Crystal, Space group, Case, Functional, Result
InGaAsBi, #160, -, PET-OMAD-S (machine-learned potential), C44 16.98 GPa; frequency of the highest optical mode at Γ in the computed cell 232.2 cm-1
Ga2AlP2As, P3m1, "(11-20) surface, 7.8 Å film", rSCAN, calculated smallest direct gap 1.769 eV